Simulation summary

ordered Mg0.5Cd0.5S (R-3m) by HSE06 → calculated band gap Eg 2.42 eV
F4SnTl2 (Fmm2) by vdW-DF-cx → calculated band gap Eg 2.04 eV
antifluorite Li2Te by HSE06 → calculated band gap Eg 3.18 eV
GeO4Rb2Zn (Cmc21) by HSE06 → calculated band gap Eg 4.58 eV